With DFT-r2SCAN, we obtain for Sr3Pt (P6322) a calculated band gap of 0.00 eV.

Calculations on the Ta-W-Fe compound Ta2WFe (P4/mmm) (ferromagnetic order) with DFT-HSE06 yield a calculated band gap of 0.00 eV.

Calculations on hafnium zirconium lead arsenide (HfZr3Pb2As2) (P3m1) (in the HfZr3Sb2As2 lattice) with optB88-vdW yield a calculated band gap of 0.00 eV.

With PBE0, we obtain for lanthanum yttrium scandium oxide (LaY2Sc3O9) (Cm) a calculated band gap of 5.64 eV.